Simulation summary

## wurtzite GaN with B on 20.8% of the cation sites, stress-free, one quasi-random Ga38B10N48 cell
HSE results
remark: not checked against measurements
longitudinal sound velocity v33^D: 8.47 km s⁻¹

## wz-AlN:Mg,Hf with 16.7% Mg and 16.7% Hf as percentages of all cation sites, film orientation (0001), -2% biaxial strain, Al32Mg8Hf8N48 simulation cell, one quasi-random structure
r²SCAN results
remark: not checked against measurements
longitudinal sound velocity v33^D: 8.04 km s⁻¹

## wurtzite-type GaN, (0001) film, equibiaxial strain -3% (tensile positive)
r²SCAN results
remark: not checked against measurements
longitudinal sound velocity v33^D: 8.56 km s⁻¹

## Be/O co-substituted wurtzite Al0.67Sc0.33N (4.17% of cation sites Be, 4.17% of anion sites O), no applied stress, one SQS realization with cell contents Al30Sc16Be2N46O2
HSE results
longitudinal sound velocity v33^D: 8.83 km s⁻¹